compound	space group	method	remark	result	experiment
Y7Pt2S2	Imm2	r2SCAN meta-GGA	-	average net Bader charge per Y atom 1.39 e; average net Bader charge per Pt atom -3.05 e; average net Bader charge per S atom -1.68 e	-
Ca$_{3}$Pd$_{6}$Sn$_{5}$	Pmmn, No. 59	r2SCAN meta-GGA	-	D(E$_{F}$) with spin-orbit interaction 0.44 per eV per atom	-
PaFeSi	Cmcm, No. 63	r2SCAN meta-GGA	-	free-carrier plasma frequency 3.49 eV; RMS Fermi velocity 3.49 ×10⁵ m/s; ρλ 14.8 ×10⁻¹⁶ Ω m²; min. plasma freq. 3.09 eV; ħω_p (max) 3.68 eV; resistivity × MFP along the best axis 11.9 ×10⁻¹⁶ Ω m²	-
CuCl	Fm-3m	r2SCAN meta-GGA	-	n-type DOS effective mass 0.28 m_e; effective density of states in the conduction band at 300 K 3.7e+18 cm⁻³; effective hole mass 1.1 m_e; effective hole mass for density of states calculations 8.8 m_e; effective valence band density of states (300 K) 6.5e+20 cm⁻³; splitting of the top two valence bands 0.00 eV	CuCl (F-43m): hole mass = 2 m_e
NbW$_{4}$Mo$_{5}$	P4/mmm, No. 123	r2SCAN meta-GGA	-	average Bader volume of Nb 14.6 Å3; average Bader volume of W 16.7 Å3; average Bader volume of Mo 15.6 Å3	-
FeRuRh$_{2}$	I4/mmm, No. 139	r2SCAN meta-GGA	-	ratio of absorption cross-section to particle volume for a small sphere suspended in water at wavelengths of 400 to 700 nm 6.8 μm²/μm³; ratio of absorption cross-section to particle volume for a small sphere suspended in water at wavelengths of 700 to 1350 nm 1.8 μm²/μm³	-
BaSrZn2Bi4	I4mm	r2SCAN+rVV10	-	average Bader volume of Ba 28.6 Å3; average Bader volume of Sr 20.7 Å3; average Bader volume of Zn 18.5 Å3; average Bader volume of Bi 39.3 Å3	-
Rb3NaW2O8	P-3m1	r2SCAN meta-GGA	-	r2SCAN band gap without spin-orbit coupling 5.58 eV	-
Cs$_{2}$K$_{2}$IrO$_{6}$	C2/m, No. 12	r2SCAN meta-GGA	-	average net Bader charge per Cs atom 0.87 e; average net Bader charge per K atom 0.85 e; average net Bader charge per Ir atom 2.55 e; average net Bader charge per O atom -1.00 e	-
thiospinel CoRh$_{2}$S$_{4}$	-	HSE06 hybrid DFT	-	calculated E$_{g}$ 1.4 eV	-
Ho$_{2}$Cr$_{2}$C$_{3}$	C2/m, No. 12	r2SCAN meta-GGA	-	average Bader volume of Ho 15.2 Å3; average Bader volume of Cr 10.7 Å3; average Bader volume of C 13.6 Å3	-
CaLa$_{4}$Zn$_{5}$	P4/mmm, No. 123	r2SCAN meta-GGA	-	bare Drude plasma energy 3.69 eV; unscreened plasma energy (minimum over polarisation directions) 3.24 eV; energy of the lowest plasmon mode 11.65 eV; localised surface plasmon Q factor (−ε$_{1}$/ε$_{2}$) for 633 nm light 0.29; solar absorptance at zero transmittance 36 %; light transmittance τ$_{v}$ of a 10 nm layer 23 %	-
K$_{3}$SrCd$_{2}$Cl$_{9}$	P$\bar{3}$m1, No. 164	r2SCAN+rVV10 shifted to the HSE06 gap	-	direct absorption onset at α = 1 μm⁻¹ 5.18 eV; calculated absorption edge offset above E$_{g}$ 0.55 eV; direct absorption onset at α = 10 μm⁻¹ 5.73 eV; direct optical absorption coefficient α at λ = 589 nm 0.00 per μm; ideal solar cell efficiency for a 0.5 μm thick absorber with direct absorption only 0.0 %	-
Fr$_{2}$Te	Fm$\bar{3}$m, No. 225	r2SCAN+rVV10	-	rate of change of the band gap with pressure 78.9 meV/GPa; calculated volumetric deformation potential of the energy gap -0.92 eV; calculated dE_g^dir/d ln V -2.48 eV; bulk modulus 11.7 GPa	-
CeNiRu$_{2}$B$_{2}$	Cmmm, No. 65	r2SCAN meta-GGA	-	Ce 5d electron count per atom (filled states) 2.3; E$_{F}$-referenced center of mass of the occupied Ce 5d partial DOS -2.92 eV; Ce 4f electron count per atom (filled states) 1.1; E$_{F}$-referenced center of mass of the occupied Ce 4f partial DOS -0.91 eV; Ni 3d electron count per atom (filled states) 8.7; E$_{F}$-referenced center of mass of the occupied Ni 3d partial DOS -2.42 eV	-
Rb$_{3}$TlPa$_{2}$Se$_{6}$	C2/m, No. 12	r2SCAN+rVV10	-	b-axis electron effective mass 7.4 m_e; electron effective mass at 21° from the normal to the ab plane 23 m_e	-
AuAsSe	P1, No. 1	r2SCAN meta-GGA	-	wavelength of the dip in R(λ) 400 nm; dip reflectance 38 %	-
sodium thallide	P6$_{3}$/mmc, No. 194	r2SCAN meta-GGA	-	ρ × λ (worst axis) 330 ×10⁻¹⁶ Ω m²	-
Mg$_{2}$PaNpO$_{8}$	Cmmm, No. 65	r2SCAN meta-GGA	-	average net Bader charge per Mg atom 1.78 e; average net Bader charge per Pa atom 2.97 e; average net Bader charge per Np atom 2.95 e; average net Bader charge per O atom -1.18 e	-
Pd$_{4}$Cu$_{3}$Zn	I4/mmm, No. 139	r2SCAN meta-GGA	-	ρ × λ (worst axis) 13.6 ×10⁻¹⁶ Ω m²	-
CeCrP2N6	C2/c	r2SCAN meta-GGA	-	Ce 5d electron count per atom (filled states) 1.5; E$_{F}$-referenced center of mass of the occupied Ce 5d partial DOS -3.69 eV; Ce 4f electron count per atom (filled states) 1.0; E$_{F}$-referenced center of mass of the occupied Ce 4f partial DOS -1.46 eV; Cr 3d electron count per atom (filled states) 4.3; E$_{F}$-referenced center of mass of the occupied Cr 3d partial DOS -2.71 eV	-
NaPbVF$_{6}$	P$\bar{3}$1c, No. 163	r2SCAN+U	-	saturation magnetic polarisation J$_{s}$ 0.17 T	-
La3FeO6	Cmc21	r2SCAN+U	-	effective valence band density of states (300 K) 3.2e+20 cm⁻³; splitting between the top valence band and the next same-spin band 0.00 eV; energy separation between the spin-up and spin-down valence-band maxima 0.44 eV	-
Ta$_{2}$Rh$_{3}$Pt$_{3}$	Pmmm, No. 47	r2SCAN meta-GGA	metallic, and in good metals electrons carry most of the heat	B/G 2.05; longitudinal wave velocity 5.23 km s⁻¹; transverse sound velocity 2.84 km s⁻¹; v$_{m}$ 3.17 km s⁻¹; T$_{D}$ 383 K; minimal lattice thermal conductivity (k$_{min}$) 1.0 W m⁻¹ K⁻¹	-